Q: What does DFT (PBEsol) give for Sr2SnRuO6 [I4/m]?
A: The theoretical density is 6.451 g/cm^3, the average nearest-neighbor distance ⟨d_NN⟩ is 2.106 Å, the cell parameter a is 5.582 Å, the unit-cell edge length c is 8.112 Å and the mean Sn-site bond distance (CN = 6) is 2.058 Å.

Q: What does DFT (PBE) give for B2CrZr2 [P4/mbm] (spins antiparallel between neighbouring (100) planes)?
A: The theoretical density is 6.481 g/cm^3 and the average nearest-neighbor distance ⟨d_NN⟩ is 2.243 Å.

Q: What does rev-vdW-DF2 give for CdS2Sn [P-6m2]?
A: The theoretical density is 4.053 g/cm^3, the average nearest-neighbor distance ⟨d_NN⟩ is 2.556 Å, the cell parameter a is 4.107 Å, the unit-cell edge length c is 16.57 Å and the mean Cd-site bond distance (CN = 3) is 2.417 Å.

Task: estimate the rev-vdW-DF2 result for BrNbSb [P-6m2].
Answer: theoretical density 6.929 g/cm^3, average nearest-neighbor distance ⟨d_NN⟩ 2.792 Å, cell parameter a 3.301 Å, unit-cell edge length c 14.96 Å and mean Nb-site bond distance (CN = 6) 2.792 Å